ZrO2, tetragonal, S.G. P42/nmc, cation sites 3.12% Mg and 3.12% Mo, stress-free, one quasi-random Zr30MgMoO64 cell by r2SCAN+rVV10 => effective coordination number of O 3.2, mean O bond length 2.129 Å
hydrogen interstitial defect in amorphous In-Sn-Zn oxide of metal composition In:Sn:Zn = 3:1:2, charge +1, as a hydroxyl whose O is bonded to In at 2.15 Å, In at 2.22 Å, with the next O 1.61 Å from H by r2SCAN (remark: a learned potential made the glass; this method's wavenumbers just missed their lab check) => O-H stretching frequency in the harmonic approximation 3152 cm^-1, length of the O–H bond 0.991 Å, Bader charge on H 0.61 e
methylated a-SiO2 representing SiOCH, with surface densities of 2.8 nm⁻² for Si-CH3 and 1.4 nm⁻² for OH, reaction BuCCH → C6H9* + H* (by C-H scission, opening one of the surface's Si-O bonds; BuCCH = 1-hexyne), 1.45 nm² cell by ωB97M-V//r2SCAN+rVV10 (remark: not checked against measurements; one patch of a glass that a learned potential made; the slab may have a lower form) => reaction energy from the separated reactants to the adsorbed products, with the surface annealed -0.37 eV
a 3-atom In cluster on Si(100)-(2×1), with one H on each dimer atom, unreacted with the surface by rev-vdW-DF2 (remark: the same calculation in r2SCAN+rVV10 missed its lab check; rests on an intact structure that is metastable against reacting with the surface; the flat form isn't level) => energy of the heaped or upright form less the flat-lying form 0.59 eV
gas-phase reaction WO2Br2 + H2 → WO2HBr + HBr by transition-state theory on PBE0-D3(BJ) (remark: not checked against measurements) => log10 k_eff (s⁻¹) per molecule at 100 Pa co-reactant pressure and 200 °C -10.8, log10 k_eff (s⁻¹) per molecule at 100 Pa co-reactant pressure and 300 °C -8.2, log10 k_eff (s⁻¹) per molecule at 100 Pa co-reactant pressure and 400 °C -6.4
β-Si3N4(0001) with 6.0 NH2 and 6.0 NH per nm², band of the twist of CH2 bonded to two C (one mode per cell) at the reacting site after the step N-H* + Si(nPr)Cl3 → N-Si(nPr)Cl2* + HCl, 1.5 nm² cell by r2SCAN+rVV10 (remark: such values missed their lab check in r2SCAN+rVV10; the product may have lower forms) => ω_harm 1333 cm^-1, harmonic wavenumber after deuteration (H → D) 976 cm^-1
prereaction complex for the ligand exchange InF3(g) + SiH2Cl2(g) → InClF2(g) + SiH2ClF(g), singlet by ωB97X-D3(BJ) => In–F distance (bond broken in the reaction) 1.98 Å, In-F MBO (bond broken on reaction) 0.65, Si–Cl distance (bond broken in the reaction) 2.15 Å, Si-Cl MBO (bond broken on reaction) 0.88, In–Cl separation for the bond created by the reaction 2.56 Å, In-Cl MBO (bond formed on reaction) 0.39
the reaction Ti(CH3CH(CH3)O)(CH3C(CH3)O)* → Ti(CH3CH(CH3)O)* + CH3C(CH3)O* on N/Ti-terminated TiN(100) by optB88-vdW//rev-vdW-DF2 (remark: the same calculation in rev-vdW-DF2 missed its lab check) => forward barrier Ea,fwd, referenced to the adsorbed reactant 2.60 eV
gas-phase reaction Ru(CH2CHCH2)2(cod) → Ru(cod) + CH2CHCH2CH2CHCH2, cod: 1,5-cyclooctadiene by r2SCAN+rVV10//PBE0-D3(BJ) (remark: not checked against measurements) => 298 K enthalpy of reaction 302.9 kJ/mol
zinc-blende AlP in F-43m, W on Al's site by HSE06 => nearest-neighbour W–P distance, charge state -1 2.34 Å, W off-site displacement, q = -1 0.04 Å
Al on Ti's site in a stack of monoclinic HfO2(001) between TiN(111) electrodes, in the electrode's outer plane at interface 1, at a site bonded to 1 Hf + 3 N + 1 O, 6.3×10¹³ per cm² by r2SCAN (remark: one site in one model; only its sign was checked against measurements) => ΔΦe, positive for increasing effective work function -0.01 eV
amorphous HfO2 with 6.7 OH per nm², reaction [C5H13O2Si]* + Hf(MeCp)2Me(OMe) → Me* + [C5H13O2Si]Hf(MeCp)2(OMe)* (Hf(MeCp)2Me(OMe) = methoxo(methyl)bis(methylcyclopentadienyl)hafnium) at a full inhibitor layer of trimethoxy(propyl)silane (bound by Si(nPr)(OMe)3 + H* → SiC5H13O2* + CH4O; 2.5 per nm²), 1.19 nm² cell, gas at 10 Pa by transition-state theory on ωB97M-V//r2SCAN+rVV10 (remark: not checked against measurements; from a constrained structure, not a true saddle; one patch of a glass that a learned potential made; the final products' energy is unknown; with estimated vibrations) => log10 of the net rate per site in s⁻¹ at 150 °C, for this reaction in the absence of competing ones -30.8, log10 of the net rate per site in s⁻¹ at 250 °C, for this reaction in the absence of competing ones -25.7, log10 of the net rate per site in s⁻¹ at 350 °C, for this reaction in the absence of competing ones -22.2
gaseous Ru(tfac)3, tfac: trifluoroacetylacetonato by ωB97M-V//PBE0-D3(BJ) => spin multiplicity 2S+1 of the electronic ground state 2
clean (0001)-oriented α-Al2O3 surface, surface Al atom (bonded to 3 O, and to C of the adsorbate; 0.6 Å above the adsorbate-free surface's top heavy atom) beside reacted AlHMe2 (split into CH3Al (on O), H (on Al) and CH3 (on Al)), coverage 0.73 per nm² by r2SCAN on r2SCAN+rVV10 geometries (remark: other products may be lower) => atoms-in-molecules (AIM) charge on Al in the ground state 2.43 e, atoms-in-molecules (AIM) charge on Al with the core vacancy present and its charge counted 2.79 e
hydroxylated hexagonal La2O3(0001), with 10.0 OH per nm², reaction O-H* + Hf(NEtMe)4 → O-Hf(NEtMe)3* + HNEtMe (first ligand exchange), 1.20 nm² cell by transition-state theory on HSE06-D3(BJ)//r2SCAN+rVV10 (remark: r2SCAN+rVV10 missed its lab check on barriers; crowded by its periodic images) => log10 k (s⁻¹) for barrier crossing from the adsorbed state, 100 °C 10.5, log10 k (s⁻¹) for barrier crossing from the adsorbed state, 200 °C 11.0, log10 k (s⁻¹) for barrier crossing from the adsorbed state, 300 °C 11.3, log10 k (s⁻¹) for barrier crossing from the adsorbed state, 400 °C 11.5
gas-phase ligand exchange Pt(MeCp)(CH3)3 + AlCl3 → Pt(CH3)3Cl + Al(MeCp)Cl2 by ωB97M-V//ωB97X-D3(BJ) => κ_Eckart (highest TS, 100 °C) 1, κ_Eckart (highest TS, 200 °C) 1, κ_Eckart (highest TS, 300 °C) 1, κ_Eckart (highest TS, 400 °C) 1
polar orthorhombic (Pca21) HfO2 with La on 6.25% of the cation sites and Ta on 6.25% of the cation sites, (001) film at -2% biaxial strain, one quasi-random Hf28La2Ta2O64 cell, single domain, axis 1 the long one and 3 along the polarization as counted from fluorite by LDA (remark: not checked against measurements) => C11 457 GPa, C22 417 GPa, C33 419 GPa, C23 165 GPa, C13 161 GPa, C12 209 GPa
rupture of the Ti–O linkage of Ti(OH)3–OSi(OH)3 (a molecular model of titanium silicate) on reaction with HCl in water, 3 further explicit waters, etchant at 1 mol/L, its parts already together, a path on which the metal first binds the new group by ωB97M-V/C-PCM//B3LYP-D4 (remark: this method missed its lab check; includes the metal's uptake of water; the metal may hold too few waters; forms with a further bridge, which can be much lower, were left out) => ΔG of the reactant complex vs. separated reactants (25 °C) -20.4 kJ/mol, ΔG_TS1 relative to the sum of the isolated reactants (Ti–Cl bond making, T = 25 °C) -30.2 kJ/mol, ΔG for forming the first intermediate, with the bond unbroken and a new non-water ligand on the metal, from the separate reactants at 25 °C -29.6 kJ/mol, ΔG‡(TS2, H transfer) measured from the separated reactants at 25 °C 9.4 kJ/mol, relative free energy of the bond-intact second intermediate bearing a new non-aqua ligand on the metal (25 °C, sum of isolated reactants set to zero) -0.9 kJ/mol, G_rel of the 3rd TS (Ti-O bond-breaking step, T = 25 °C, zero at isolated reactants) 15.2 kJ/mol
adsorbate-free Cu (111) facet, surface Cu atom (bonded to 9 Cu, and to Zr of the adsorbate; 0.3 Å below the adsorbate-free surface's top heavy atom) beside intact adsorbed ZrBr4, coverage 1.14 per nm² by r2SCAN on r2SCAN+rVV10 geometries => atoms-in-molecules (AIM) charge on Cu in the ground state -0.39 e, atoms-in-molecules (AIM) charge on Cu with the core vacancy present and its charge counted 0.06 e
adsorbate-free W (110) facet, Cl atom (in Cl3W; bonded to W) of reacted WCl5 (split into Cl3W (on W) and 2 × Cl (on W)), coverage 0.88 per nm² by r2SCAN on r2SCAN+rVV10 geometries (remark: other products may be lower) => atoms-in-molecules (AIM) charge on Cl in the ground state -0.58 e, atoms-in-molecules (AIM) charge on Cl with the core vacancy present and its charge counted 0.00 e, extra electrons in the adsorbate's Bader volumes with the core hole relative to the ground state (overestimate of charge transfer) 0.86
KCu4As2 in R-3m, r2SCAN structure by r2SCAN => ρ₀λ product along a (constant mean free path approximation) 14.1 ×10⁻¹⁶ Ω m², c-axis ρ₀λ figure of merit in the constant-mean-free-path approximation 1550 ×10⁻¹⁶ Ω m², resistivity scaling figure of merit ρλ (constant-λ approximation, from orientation-averaged σ) 21.1 ×10⁻¹⁶ Ω m²
stack of α-In2Se3-type Ga2Se3 (fourfold side down), α-In2Se3-type Ga2Se3 (fourfold side down) and α-In2Se3-type Ga2Se3 (fourfold side up) (bottom to top) in AbBcA BcCaB CbAaC stacking, sites lettered from the bottom, anions in capitals by r2SCAN+rVV10 (remark: not checked against measurements) => computed VBM–CBM gap 0.3 eV
gaseous AlMe2(NSi2H6)⁻, doublet, anion of: (disilylamido)dimethylaluminium by ωB97X-D3(BJ) => charge on the Al atom from Hirshfeld population analysis (HPA) 0.16 e, net Hirshfeld charge of each methyl (CH3) ligand -0.32 e, Hirshfeld charge on the disilylamido ligand -0.53 e, spin population (Hirshfeld) of the aluminum atom 0.72, spin population (Hirshfeld) of each Me ligand 0.09, Hirshfeld spin population on the disilylamido ligand 0.11
gas-phase ion-pair formation e⁻ + MoO2Cl(OEt) → MoO2Cl⁻ + OEt⁺ (rearranged) + e⁻ by ωB97M-V//ωB97X-D3(BJ) (remark: not checked against measurements; unsure, as CCSD(T) disagrees; a ground state's spin is unsure) => thermochemical threshold at 0 K 7.77 eV
ceria (cerium(IV) oxide) in Fm-3m, Ga at the Ce position, with the pure elements as reservoirs by r2SCAN with HSE06 band edges (remark: not checked against measurements) => defect formation energy with EF halfway between the VBM and CBM 8.22 eV, equilibrium charge state for a mid-gap Fermi level -1 e
LaSi2 in I41/amd, La on Si's site paired with one Si vacancy by PBEsol + transition-state theory with r2SCAN vibrations (remark: the same calculation in r2SCAN missed its lab check on diffusion in compounds) => log10 of the defect diffusion coefficient along the c axis in cm²/s at 300 °C -23.0
isolated Ne⁰–La⁰ atom pair, lowest electronic state found, relative to the separate atoms by scalar-relativistic MP2 (remark: not checked against measurements) => interatomic potential at 0.2 Å 9911.5 eV, interatomic potential at 0.25 Å 6097.9 eV, interatomic potential at 0.3 Å 4044.7 eV, interatomic potential at 0.35 Å 2804.8 eV, interatomic potential at 0.4 Å 1980.3 eV, interatomic potential at 0.45 Å 1427.9 eV
polar orthorhombic (Pca21) ZrO2 with In on 6.25% of the cation sites and Ta on 6.25% of the cation sites, stress-free, one quasi-random Zr28In2Ta2O64 cell, uniform polarization reversal with oxygen crossing the cation planes, through Pbcm by HSE06 on r2SCAN+rVV10 geometries => computed VBM–CBM gap (at the transition state) 5.3 eV
gas-phase reaction HN(CH3)2 + SiH(NH2)3 → H2 + Si(NH2)3(N(CH3)2), second reactant: a molecular model of a hydride on nitride; surface modeled: silicon nitride by CCSD(T)//ωB97X-D3(BJ) (remark: not checked against measurements) => H(products) − H(reactants) at 298 K -63.0 kJ/mol
*CHCHCH + *O → *CHCHC + *OH on Rh(211) by r2SCAN+rVV10//rev-vdW-DF2 (remark: not checked against measurements; the slab's lower magnetic state isn't used) => surface reaction energy ΔE, each adsorbate in its own cell -0.72 eV
the gas-phase reaction WCl5 + Si(OCH3)(OSiH3)3 → W(OSi(OSiH3)3)Cl4 + CH3Cl, second reactant: a molecular model of a methoxy group; surface modeled: silica by r2SCAN-D4//ωB97X-D3(BJ) (remark: not checked against measurements; strong spin-orbit coupling is left out) => H(products) − H(reactants) at 298 K -66.3 kJ/mol
isolated Mg⁰–Kr⁰ atom pair, lowest electronic state found, head-on collision, by centre-of-mass energy by scalar-relativistic MP2 (remark: not checked against measurements) => classical turning point at 1000 eV 0.4825 Å, classical turning point at 3000 eV 0.3153 Å